Relaxed structures from a DFT study of the reaction Nb(CH3)3Cl2* → Nb(CH2)(CH3)2Cl2* + H* on Si-terminated NbSi2(10-12) precovered with 7.8 Cl per nm²

They can include metastable forms and reference structures, such as a clean host or a free molecule. Learned potentials proposed many of the starting structures, and made any amorphous part.

A slab (Cl12Nb27Si60), relaxed in rev-vdW-DF2 with the first 45 atoms held:
99
Lattice="14.3393 0 0 -4.658 10.7008 0 0 0 25" pbc="T T F"
Si 10.837 1.617 6
Si 6.56 2.243 6.037
Si -0.275 5.184 6
Si 9.787 5.81 6.037
Si 2.952 8.751 6
Si -1.325 9.377 6.037
Si 13.782 0.504 6.487
Si 2.67 4.071 6.487
Si 5.897 7.638 6.487
Nb 8.364 0.541 6.881
Si 4.105 1.081 6.863
Nb 11.592 4.108 6.881
Si 7.332 4.648 6.863
Nb 0.479 7.674 6.881
Si 10.559 8.215 6.863
Nb 0.284 2.986 7.313
Nb 3.511 6.553 7.313
Nb 6.738 10.12 7.313
Nb 1.702 0.082 7.744
Nb 4.929 3.648 7.744
Nb 8.156 7.215 7.744
Si 9.119 3.031 7.763
Si -1.993 6.598 7.763
Si 1.234 10.165 7.763
Si 12.238 1.901 8.138
Si 1.126 5.468 8.138
Si 4.353 9.035 8.138
Si 6.803 2.023 8.588
Si 2.526 2.649 8.626
Si 10.03 5.59 8.588
Si 5.753 6.216 8.626
Si -1.082 9.157 8.588
Si 8.981 9.783 8.626
Si 9.748 0.911 9.076
Si -1.364 4.478 9.076
Si 1.863 8.045 9.076
Nb 4.331 0.947 9.47
Si 0.071 1.487 9.451
Nb 7.558 4.514 9.47
Si 3.298 5.054 9.451
Nb 10.785 8.081 9.47
Si 6.525 8.621 9.451
Nb 10.589 3.393 9.901
Nb -0.523 6.96 9.901
Nb 2.704 10.526 9.901
Nb 12.004 0.496 10.323
Si 5.086 3.465 10.334
Nb 0.886 4.037 10.276
Si 8.291 7.012 10.343
Nb 4.137 7.644 10.29
Si -2.773 10.586 10.348
Si 8.199 2.286 10.707
Si 11.456 5.847 10.697
Si 0.336 9.408 10.691
Si 12.838 3.097 11.131
Si 5.981 6.005 11.226
Si 9.13 9.53 11.221
Si 2.764 2.407 11.261
Si 1.721 6.611 11.275
Si 4.96 10.25 11.256
Si 8.994 4.947 11.62
Si -2.151 8.497 11.649
Si 5.745 1.386 11.709
Nb 0.318 1.423 11.972
Si 10.326 1.969 12.087
Nb 3.479 4.931 12.074
Si -0.62 5.44 12.134
Nb 6.705 8.5 12.052
Si 2.584 8.885 12.097
Nb 6.653 3.804 12.391
Nb 9.852 7.33 12.399
Nb 3.352 0.159 12.581
Si 12.346 0.871 12.862
Si 1.107 3.906 12.889
Nb 11.212 4.431 12.872
Si 4.441 7.232 12.859
Nb 0.091 8.035 12.87
Nb 8.033 0.97 13.008
Si -3.717 9.893 13.093
Si 4.323 2.842 13.188
Si 7.488 6.173 13.221
Si 1.108 10.326 13.326
Si -2.113 6.705 13.481
Si 8.905 3.472 13.703
Si -1.018 2.982 13.773
Si 4.464 9.34 13.77
Cl 7.197 9.976 14.237
Si 2.911 5.432 14.582
Cl 3.348 1.693 14.731
Cl 9.965 8.599 14.748
Cl -1.161 9.263 14.783
Cl 1.5 7.182 14.918
Cl 6.457 0.463 15.145
Cl 9.281 1.802 15.207
Cl 11.893 5.576 15.319
Cl -0.964 2.349 15.783
Cl 1.785 4.236 15.928
Cl 4.515 5.833 15.886
Cl 4.541 9.168 15.858
